We ran DFT (r2SCAN) on neutral V_Ru in TaRu3 [#187] (1b lattice site, (x, y, z) = (0, 0, 0.5), Ru-rich chemical potential limit) and found that its formation energy before relaxation is 3.06 eV and its Δμ_tot is 0.0 Bohr magnetons.